Calculations on Si substituting for Ge in BaIrGe (P4/nmm) (1 in 16) with PBEsol yield a density of states within about 0.4 eV of the Fermi level of 0.604 states/eV per atom.
Calculations on MoO8TiV2 (No. 71) with r2SCAN yield a density of states within about 0.4 eV of the Fermi level of 0.382 states/eV per atom, a spin polarisation near the Fermi level of 97.17 % and a largest spin moment on one atom of 1.238 μB.
With OFR2, we obtain for a neutral nitrogen vacancy defect (site 3 of 4) in ordered Zr$_{0.875}$Ti$_{0.125}$N (#123) (periodic cell with 32 atoms) a density of states within about 0.4 eV of the Fermi level of 0.376 states/eV per atom.
With HISS, we obtain for Co2Pt3 (I4/mmm) a density of states within about 0.4 eV of the Fermi level of 0.272 states/eV per atom, a spin polarisation near the Fermi level of -23.65 % and a largest spin moment on one atom of 2.473 μB.
Calculations on a magnesium-on-manganese substitution in Mn$_2$Al (#139) (sublattice concentration 1/18) with r2SCAN (remark: doubtful: the average over energy may be far from the value at the Fermi level itself, and can even change the other way) yield a density of states within about 0.4 eV of the Fermi level of 0.817 states/eV per atom.
With BEEF-vdW, we obtain for a thallium-on-gallium substitution in BaSr$_2$Ga$_2$Al$_3$ (#194) (sublattice concentration 1/8) a density of states within about 0.4 eV of the Fermi level of 0.443 states/eV per atom.
With optPBE-vdW, we obtain for a neutral oxygen vacancy defect (next to 1 Cu) in Ba$_2$CuO$_4$ (#139) (periodic cell with 35 atoms) (remark: doubtful: the average over energy may be far from the value at the Fermi level itself, and can even change the other way) a density of states within about 0.4 eV of the Fermi level of 0.454 states/eV per atom.
Calculations on Ir$_2$Ga$_9$ (#7) with vdW-DF-cx yield a density of states within about 0.4 eV of the Fermi level of 0.226 states/eV per atom.
Calculations on a nickel-on-cobalt substitution in Fe$_2$CoPd$_9$ (#123) (sublattice concentration 1/4) with r2SCAN (remark: doubtful: the run may have ended in a false, metastable or unconverged electronic or spin state) yield a density of states within about 0.4 eV of the Fermi level of 0.743 states/eV per atom and a spin polarisation near the Fermi level of -42.16 %.
With r2SCAN+rVV10, we obtain for LaScPtNiZn$_4$ (#38) a density of states within about 0.4 eV of the Fermi level of 0.483 states/eV per atom and an energy of mixing from La2PtNiZn4 and Sc2PtNiZn4 in the Amm2 structure of 47.08 meV/atom.
With OFR2, we obtain for a neutral yttrium self-interstitial in Y$_3$Zn$_2$Al$_3$ (#63) (periodic cell with 48 atoms) a density of states within about 0.4 eV of the Fermi level of 0.637 states/eV per atom.
Calculations on Zn substituting for Al in Nb3Mo3PtAl (R3) (1 in 4) with r2SCAN+SOC yield a density of states within about 0.4 eV of the Fermi level of 0.997 states/eV per atom.
With PBEsol, we obtain for Ba3Au8Sn3 (C2/m) a density of states within about 0.4 eV of the Fermi level of 0.411 states/eV per atom, a shear modulus (Hill average) of 23.16 GPa, a Young's modulus (Hill average) of 62.38 GPa and a Poisson's ratio (Hill average) of 0.347.
Calculations on Mo$_2$Ru$_2$CN (#6) with HSE06 yield a density of states within about 0.4 eV of the Fermi level of 0.390 states/eV per atom.
Calculations on TiMoSeTe3 (P-1) with HSE06 yield a density of states within about 0.4 eV of the Fermi level of 0.374 states/eV per atom.
With PBEsol, we obtain for Sr$_5$Bi$_3$O (#69) (remark: doubtful: the cell's symmetry or starting geometry may have kept it from a lower structure) a density of states within about 0.4 eV of the Fermi level of 0.265 states/eV per atom.
With BEEF-vdW, we obtain for a nitrogen-on-carbon substitution (next to 3 Si and 1 W) in WSi$_5$C$_6$ (#3) (sublattice concentration 1/12) a density of states within about 0.4 eV of the Fermi level of 0.417 states/eV per atom.
With rVV10, we obtain for W$_2$V$_2$S$_5$Se$_3$ (#156) a density of states within about 0.4 eV of the Fermi level of 0.247 states/eV per atom, a spin polarisation near the Fermi level of -36.94 % and a largest spin moment on one atom of 0.830 μB.
With PBEsol, we obtain for a neutral palladium vacancy defect (site 3 of 3) in Y$_2$Pd$_4$Ga$_3$Ge (#115) (periodic cell with 30 atoms) a density of states within about 0.4 eV of the Fermi level of 0.521 states/eV per atom.
Calculations on neutral lanthanum on the magnesium site (next to 2 Cu, 5 La, 4 Mg and 1 Pt) in Mg$_4$La$_2$PtCu (#38) (periodic cell with 32 atoms) with HSE06 yield a density of states within about 0.4 eV of the Fermi level of 0.528 states/eV per atom.
With v2-sregTM, we obtain for a copper-on-chromium substitution in Cr$_2$B (dichromium boride) (#140) (sublattice concentration 1/16) a density of states within about 0.4 eV of the Fermi level of 0.763 states/eV per atom.
Calculations on a chromium-on-tantalum substitution in 1T-tantalum disulfide (doped with 11.1% chromium) with optB88-vdW yield a density of states within about 0.4 eV of the Fermi level of 0.442 states/eV per atom, a spin polarisation near the Fermi level of -6.59 %, a net spin moment of the cell of 2.206 μB and a largest spin moment on one atom of 2.450 μB.
Calculations on CdGeAs$_2$ (cadmium germanium arsenide) (#8) with optB88-vdW yield a density of states within about 0.4 eV of the Fermi level of 0.276 states/eV per atom.
Calculations on a gallium-on-germanium substitution (site 1 of 3) in ordered SrSi$_{0.25}$Ge$_{0.75}$ (#25) (sublattice concentration 1/12) with PBEsol yield a density of states within about 0.4 eV of the Fermi level of 0.409 states/eV per atom.